Simulation summary

DFT (PBEsol) run on calcium copper oxychloride (Ca2CuO2Cl2) [No. 139], (100) facet, 9.6-Å-thick slab finished: mean NN distance = 2.273 Å, slab thickness between the outermost nuclei = 7.810 Å, minimum distance between any two atoms = 1.905 Å
r2SCAN meta-GGA run on HfIn2MgO6 [No. 164], (11-20) facet, 7.0-Å-thick slab finished: mean NN distance = 2.032 Å, slab thickness between the outermost nuclei = 5.581 Å, minimum distance between any two atoms = 1.961 Å